DFT results

Crystal	System	Functional	Remark	Result
CH3C(O)2CHC(C)O on the (110) surface of molybdenum	-	rev-vdW-DF2	this method missed its lab check	formation energy relative to CH4(g), H2O(g) and H2(g) 2.75 eV
Sn segregated to the coincidence interface between Cu(111) and N-terminated wurtzite AlN(000-1)	one solute atom per 0.72 nm², matched at 13:9 surface cells, rotated by 13.9°, AlN strained by -2.2% and -2.2%	r²SCAN	not checked against measurements; an idealized interface, with no sites tried inside the AlN	E_seg at the most favorable segregation site, relative to a substitutional site in bulk Cu (negative if bound) -0.84 eV
the aqueous cleavage of the Si-O bond of Si(OSiH3)2(SiH3)-OSiH3 (a cluster model of silicon's native oxide) by water (helped by H3PO4)	3 further explicit waters, etchant at 1 mol/L, direct path with no adduct	PBE0-D3(BJ)/SMD//B3LYP-D4	this method missed its lab check	G_rel of the reactant complex (RC) at 25 °C, with the infinitely separated reactants set to zero 31.4 kJ/mol; free-energy barrier from the separated reactants for forming one Si–O bond and cleaving another Si–O bond with 3 hydrogen transfers at 25 °C 95.9 kJ/mol; Gibbs free energy change from the separated reactants to the product complex at 25 °C 31.2 kJ/mol
breakdown of SiH2CH3 already adsorbed on copper (111) into CH3* and SiH2*	-	rev-vdW-DF2	not checked against measurements	Δ_rE for separately adsorbed species 0.94 eV